First-principles data

| crystal | space group | method | calculated band gap [eV] |
|---|---|---|---|
| K₂TlCeSe₄ | P2/m | HSE06 hybrid DFT | 0.00 |
| Li₂MnScS₄ | P2/m | HSE06 hybrid DFT | 0.00 |